Simulation summary

C13H14O4 (P-1, No. 2) / r2SCAN + spin-orbit coupling / valence-band spin splitting Δv 0.00 meV / k-linear spin-splitting coefficient of the valence band 0.00 eV Å / conduction-band spin splitting Δc 0.00 meV / conduction-band spin-splitting coefficient α 0.00 eV Å
C12H14O6 (C2221) / r2SCAN + spin-orbit coupling / valence-band spin splitting Δv 0.00 meV / conduction-band spin splitting Δc 1 meV
LiSr2Al(CN2)4 (C2/c, No. 15) / r2SCAN + spin-orbit coupling / valence-band spin splitting Δv 0.00 meV / k-linear spin-splitting coefficient of the valence band 0.00 eV Å / conduction-band spin splitting Δc 0.00 meV / conduction-band spin-splitting coefficient α 0.00 eV Å
K4Br2ClF (Imma, No. 74) / r2SCAN + spin-orbit coupling / valence-band spin splitting Δv 0.00 meV / k-linear spin-splitting coefficient of the valence band 0.00 eV Å / conduction-band spin splitting Δc 0.00 meV / conduction-band spin-splitting coefficient α 0.00 eV Å
Ca(PF6)F (P-1, No. 2) / r2SCAN + spin-orbit coupling / valence-band spin splitting Δv 0.00 meV / k-linear spin-splitting coefficient of the valence band 0.00 eV Å / conduction-band spin splitting Δc 0.00 meV / conduction-band spin-splitting coefficient α 0.00 eV Å
Rb2MgZn2S4 (C2/m) / r2SCAN + spin-orbit coupling / valence-band spin splitting Δv 0.00 meV / k-linear spin-splitting coefficient of the valence band 0.00 eV Å / conduction-band spin splitting Δc 0.00 meV / conduction-band spin-splitting coefficient α 0.00 eV Å
AuIr(SO4)2 (C2/m, No. 12) / r2SCAN + spin-orbit coupling / valence-band spin splitting Δv 0.00 meV / k-linear spin-splitting coefficient of the valence band 0.00 eV Å / conduction-band spin splitting Δc 0.00 meV / conduction-band spin-splitting coefficient α 0.00 eV Å
C14H26MgO20S2 (P-1) / r2SCAN + spin-orbit coupling / valence-band spin splitting Δv 0.00 meV / k-linear spin-splitting coefficient of the valence band 0.00 eV Å / conduction-band spin splitting Δc 0.00 meV / conduction-band spin-splitting coefficient α 0.00 eV Å